Calculated properties

Crystal  Space group  Case  Method  Remark  Surface energy [J/m2]
CaCeHfN₅P  Fmmm, orthorhombic  (101) facet  r2SCAN  -  1.38
CuLuS₂  Pnma, orthorhombic  (001) facet  r2SCAN  -  0.59
PrNiSb  F-43m  (210) surface, no spin  r2SCAN+rVV10  -  1.40
chalcopyrite magnesium germanium diphosphide  -  (116) facet  r2SCAN  may be polar  0.89
O₁₂Pb₃SrTlV₃  P-1, triclinic  (-111) facet  r2SCAN  -  0.35
GeMoW₂  P4/nmm, tetragonal  (001) facet  r2SCAN  -  1.22
AgScHfSe4  Pm  (10-2) surface  r2SCAN  may be polar  0.43
MnRu3  P63/mmc  (0001) surface  r2SCAN  -  2.41
pyrochlore O₇Pt₂Tl₂  -  (211) facet  r2SCAN  may be polar  1.83
O₃₅Pb₄Sr₁₁Ti₁₀  I4, tetragonal  (100) facet  r2SCAN  -  1.06
BeGeN₂  Pna2₁, orthorhombic  (120) facet  r2SCAN  -  2.09
AgAlSe₄Sn  I-4, tetragonal  (101) facet  r2SCAN  -  0.43